Computed values

When NbN (P-62m) is calculated with DFT (r2SCAN), the energy above competing phases is -103 meV/atom and the states at Fermi level is 0.12 per eV per atom.
We ran DFT (r2SCAN) on Ra2BaLaPd4 (P2_1/m) and found that its energy above competing phases is 28 meV/atom, its cohesive energy is 3.76 eV/atom and its states at Fermi level is 0.45 per eV per atom.